First-principles data

## Ni4Zn3Ge in Im-3m
r2SCAN results
bulk elastic modulus: 178 GPa

## monoclinic Zn23GaCr7TaN32 in Cm
r2SCAN results
bulk elastic modulus: 168 GPa